Pt on V's site in VN [P-6m2] (rich limits set by the pure elements or spontaneous vacancies, ignoring other compounds) was studied in RPBE on r2SCAN geometries (remark: not checked against measurements), where its heat of solution of bulk platinum at the V-rich limit equals 5.84 eV and its heat of solution of bulk platinum at the N-rich limit equals 3.89 eV. A Cl atom (in Cl4W; bonded to W, and to Cu of the surface; one of 3 alike) of the adsorbed product of the step WCl5 → WCl4* + Cl* on bare Cu(111) (coverage 1.14 per nm²) was studied in RPBE ΔSCF on r2SCAN+rVV10 geometries (remark: not checked against measurements; may be in another magnetic state; the product may have lower forms), where its ΔBE(Cl 2p3/2) vs. Cl bonded to H in HCl(g) (adsorbate-free surface work function Φ added) equals -4.40 eV. Within RPBE-D3//r2SCAN+rVV10, GaEt3 adsorbed on bare rutile SnO2(110) (coverage 0.78 per nm², reacted: split into GaC4H10 (on O) and C2H5 (on O), 1 Ga-C bond opened) (remark: not checked against measurements; electrons probably enter the slab's conduction band, so it's sensitive to the cell and method; depends on the slab's thickness; other products may be lower) is found to have an energy of reactive adsorption from the gas phase, negative for exothermic adsorption of -3.32 eV. Mn diffusion along the coincidence interface of Ru(0001) with β-Si3N4(0001) (commensurate 25:3 interface supercell, rotated 30°, Si3N4 strained 2.6%/2.6%) was studied in RPBE (remark: the same calculation in r2SCAN missed its lab check; an idealized interface), where its ΔE_sub of Mn relative to the most stable Mn state there equals 0.00 eV, its ΔE(Mn_Ru–V_Ru) vs. the lowest-energy Mn configuration there equals 0.91 eV and its ΔE of the Mn interstitial or interstitialcy vs. the most stable Mn configuration there equals 0.75 eV. Within rev-vdW-DF2//r2SCAN+rVV10, the etch step (*O)3Si(NH2) + HCl(g) → (*O)2SiCl(NH2) + *OH (HCl breaking the Si-O back bond) on α-cristobalite SiO2 (101) slab, NH2 coverage 4.9 nm⁻² (simulation cell of 1.63 nm²) (remark: r2SCAN+rVV10 missed its lab check on barriers; a higher saddle may lie on the way; the surface is metastable, as it has a lower form) is found to have an E(TS) − E(separated reactants) of 1.05 eV and an Ea (reverse) of 0.25 eV. Within HSE06, a Ca dopant on a Ga site complexed with a Si dopant on a Ga site in wurtzite gallium nitride (charge +1, spin 1/2, about C1 symmetry, nucleus: N with 4 Ga at 1.93 to 1.96 Å, 2.89 Å from the atom with the most spin) is found to have an isotropic part of the nitrogen-14 hyperfine tensor of 4.10 MHz, a ¹⁴N anisotropic hyperfine constant b (A∥ = a + 2b) of 3.45 MHz, a ¹⁴N nuclear quadrupole coupling constant of 0.25 MHz, an EFG asymmetry (Vxx − Vyy)/Vzz of 0.44, a Voronoi spin population of the atom of 0.061 electrons and a l = 0 projected spin population in the atom's PAW sphere of 0.002 electrons. Within HSE06, a N dopant on an O site complexed with Cu in an interstitial position in α-alumina (charge -1, spin 1/2, about C1 symmetry, nucleus: O with 4 Al at 1.81 to 2.08 Å and 1 Cu at 2.29 Å, 2.08 Å from the atom with the most spin) (remark: this charge is never the stable one) is found to have a net p-electron spin within the atom's projector augmented-wave sphere of 0.061 electrons. Within harmonic transition-state theory on rev-vdW-DF2, the reaction Ru(C2H5)Cp(CO)2* + O* → Ru(C2H5)(CO)2* + cyclo[CH(O)CHCHCHCH]* on Ru(10-15) precovered with 5.9 O per nm² (in-plane cell area 1.69 nm²) (remark: this method missed its lab check on clean surfaces' barriers; the layer rearranges into a higher form than its reference, and a lower one may exist; the barrier may be far too high, as the path may not begin at the reactant's lowest pose; the search may have missed a lower arrangement of the layer; a lower path, on which other bonds change too, may exist; the barrier may be too low, as DFT didn't follow the whole path; a lower path may have been missed; DFT didn't follow the whole path; may be too fast, as any rise to the separated fragments isn't counted) is found to have a common logarithm of the rate constant of the forward reaction in s⁻¹ per site, at 200 °C and unit coverages of -12.1, a common logarithm of the rate constant of the forward reaction in s⁻¹ per site, at 300 °C and unit coverages of -7.7 and a common logarithm of the rate constant of the forward reaction in s⁻¹ per site, at 400 °C and unit coverages of -4.6. Within PBEsol at r2SCAN's lattice, an As dopant on a Ge site complexed with a N dopant on an O site in tetragonal germanium dioxide (charge state 0, Cs symmetry) is found to have a bond length r(N–As) in the defect centre of 1.790 Å. the reduction of [VO2F3]²⁻ by e⁻ and H⁺ to [VOF3(OH)]²⁻ in water was studied in PBE0-D3(BJ)/SMD//B3LYP-D4 with no outer waters (remark: the same calculation in ωB97M-V/SMD missed its lab check; the method's mean absolute error on like measurements is 0.38 V), where its standard reduction potential vs. SHE equals 0.76 V. SiBr2CH3* → CH3* + SiBr2* on Si-terminated Mo5Si3(110) was studied in r2SCAN+rVV10//rev-vdW-DF2 (remark: not checked against measurements), where its reaction energy relative to isolated adsorbed species, without coadsorbate interactions equals -0.20 eV. Within PBEsol on r2SCAN geometries, Ta migration by the vacancy mechanism in PtAl2 [Fm-3m] (on Al's site, paired with a vacancy of Al) (remark: not checked against measurements) is found to have a solute–vacancy binding enthalpy at 0 K (positive when the pair is bound) of 0.14 eV. Within r2SCAN, vanadium interstitial in amorphous Zr41Si11N48 (initially placed in the largest voids and relaxed, averaged over sites) (remark: a learned potential made the glass) is found to have an electrons lost by V at its resting site (Bader analysis) of 1.10 e, a volume of the Bader basin of V at its resting site of 11.8 Å^3, a magnetic moment of V at its equilibrium site of 1.40 μB and a dNN of V at its relaxed site of 1.99 Å. The recoil ejection of ZnCl from the surface of non-crystalline InGaZnO4 with OH, rearranged, then with 6.9 chlorine per nm² replacing OH (collective outward surface-normal recoil of 13.2 eV on ZnCl with its co-shared ligands, 3 Zn-O, 1 Zn-Cl and 2 Cl-Zn substrate bonds, Zn 1.70 Å below the highest atom, 1.16 nm² cell, 0 K, one trajectory) was studied in r2SCAN molecular dynamics (remark: a learned potential made the glass), where its rise in potential energy 87.88 fs into the simulation equals 5.80 eV, its rise in potential energy 104.1 fs into the simulation equals 6.67 eV, its rise in potential energy 122.69 fs into the simulation equals 7.29 eV, its rise in potential energy 147.45 fs into the simulation equals 7.53 eV, its rise in potential energy 174.27 fs into the simulation equals 8.24 eV and its rise in potential energy 208.25 fs into the simulation equals 9.09 eV. Within PBEsol, Ti diffusion along the coincidence interface of Ru(0001) with Al-terminated α-Al2O3(0001) (commensurate 3:1 interface supercell, rotated 30°, Al2O3 strained -1.6%/-1.6%) (remark: the same calculation in r2SCAN missed its lab check; an idealized interface; the cell's two interfaces act on each other across the thin layer) is found to have an Ea along [2-1-10], with any defect formation energy included of 3.25 eV, an Ea along [01-10], with any defect formation energy included of 3.25 eV, an activation energy in the easiest direction minus the bulk value of -2.07 eV and a segregation-corrected activation energy difference, Qgb + E_seg − Q_bulk (easiest direction) of -3.37 eV. Within HSE06 ΔSCF on r2SCAN+rVV10 geometries, an F atom (bonded to C; F-C 1.39 Å; one of 3 alike) of intact adsorbed hexafluorobutadiene on clean β-Si3N4(0001) surface (coverage 0.67 × 10¹⁴ cm⁻²) (remark: not checked against measurements; the surface is metastable, as it has a lower form; at best metastable, as a reacted form is lower) is found to have a F 1s core-electron binding-energy shift relative to molecular C4F6 in the gas phase, F bound to C, mean over 3 atoms of -2.39 eV. Within rev-vdW-DF2, the dissociation of adsorbed Ni(CH2CHCH2)2 into adsorbed Ni(CH2CHCH2) and CH2CHCH2 on Ni/Si-terminated NiSi(010) (lattice parameters b < a < c) (remark: this method missed its lab check) is found to have a transition-state energy relative to the adsorbed reactant of 0.42 eV and an apparent activation barrier, referenced to the gas-phase reactant of -3.01 eV. Within PBEsol, H in fcc Ir: grain-boundary diffusion, Σ9 (221)[1-10] symmetric tilt (remark: the same calculation in r2SCAN missed its lab check) is found to have an E_segr vs the solute in its ground-state site in bulk Ir (<0 = bound) of -0.82 eV. the homogeneous gas-phase abstraction Ru(C4H6)(C6H5C2H5) + NH2 → Ru(cyclo[C(CH2CH2)CHCHCHCHCH])(CH2CHCHCH2) + NH3 (PhEt: ethylbenzene) was studied in transition-state theory with Eckart tunneling on PBE0-D3(BJ)//ωB97X-D3(BJ) (remark: not checked against measurements), where its log10(k∞/cm³ molecule⁻¹ s⁻¹) at 100 °C equals -15.9, its log10(k∞/cm³ molecule⁻¹ s⁻¹) at 200 °C equals -15.6, its log10(k∞/cm³ molecule⁻¹ s⁻¹) at 300 °C equals -15.3 and its log10(k∞/cm³ molecule⁻¹ s⁻¹) at 400 °C equals -15.0. Within DD-PBE0 on HSE06 geometries, a Mn dopant on a Mg site in periclase (magnesium oxide) (charge +1, spin 2, about D4h symmetry, nucleus: O with 5 Mg at 2.08 to 2.10 Å and 1 Mn at 2.16 Å, 2.16 Å from the atom with the most spin, mean of 2 alike) is found to have a ¹⁷O Fermi contact term of -13.3 MHz, an electron–nuclear dipolar coupling constant T for ¹⁷O (A∥ = A_iso + 2T) of -2.52 MHz, a ¹⁷O quadrupole coupling constant of -0.57 MHz and a Voronoi spin population of the atom of 0.077 electrons. Within r2SCAN+rVV10, yttrium-doped tetragonal HfO2 (space group P42/nmc) with Y on 12.5% of its cation sites and compensating vacancies on 3.12% of its O sites (in-plane lattice fixed to the polar phase's (001) plane at -2% biaxial strain, most stable orientation of this phase, one Hf28Y4O62 special quasirandom structure) (remark: this method missed its lab check; the tetragonal cell is distorted, and is tetragonal only on average) is found to have a mean strain-clamped static permittivity, electronic plus ionic of 29.0, a static dielectric constant ε33 along the film normal (fixed strain, 4-fold axis along the normal) of 25.0, a lowest principal clamped static permittivity ε^S of 24.4, an intermediate principal static dielectric constant (strain-clamped) of 27.3 and a largest principal low-frequency dielectric constant, clamped (fixed strain) of 35.4. MoOCl4 on Si-terminated tetragonal MoSi2(112) with 5.6 preadsorbed I atoms per nm² (in-plane cell area 1.24 nm²) was studied in RPBE//rev-vdW-DF2 (remark: the search may have missed a lower arrangement of the layer; a rough estimate, and no saddle; the path's top lies elsewhere), where its E_barrier for adlayer penetration, from the gas phase equals 3.14 eV. Within r2SCAN with half a core hole, an O atom (of a hydroxyl; neighbours Ga at 1.88 Å (which has 4 O), Zn at 2.15 Å (5 O), In at 2.32 Å (6 O); H at 1.023 Å; 1.02 Å from the defect) at interstitial H (charge +1; as a hydroxyl; nearest metals In at 2.5 Å, Ga at 2.6 Å, Zn at 2.6 Å, In at 2.6 Å and In at 2.7 Å) in amorphous In-Ga-Zn oxide (In:Ga:Zn = 3:1:1) (1 eV broadening, energy scale calibrated to ZnO's measured peak) (remark: such values missed their lab check; a learned potential made the glass) is found to have an O K-edge absorption onset at a cross section of 0.25 Mb of 533.88 eV, a center of gravity of the O K-edge absorption from 528 to 548 eV of 540.58 eV, a position of the 1st of 3 absorption peaks at the O K edge of 536.9 eV, a position of the 2nd of 3 oxygen K-edge absorption peaks of 539.4 eV and an O K-edge XANES peak position (peak 3 of 3) of 543.0 eV. Within B3LYP-D4/C-PCM, the first intermediate in the aqueous cleavage of the Si-N bond of Si(NHSiH3)2(NH2)-NHSiH3 (a cluster model of silicon nitride) by F⁻ with NH4⁺ (3 further explicit waters, etchant at 1 mol/L, its parts already together, associative path; at this point: adduct) is found to have a length of the Si–N bond to the leaving group of 1.742 Å, a d(Si–F) of the new bond of 1.748 Å and a ∠(new ligand–central atom–leaving group) of 90 deg.